β-silicon nitride in P6₃/m, defect pair of a N-site vacancy and antisite Si on the N sublattice, -3 charge state, spin-1/2, at N sites with 3 and 3 Si neighbors at average distances of 1.74 and 1.74 Å respectively, near-C1 symmetry; DFT-HSE06; total nitrogen spin population: 0.27 electrons; total silicon spin population: 0.73 electrons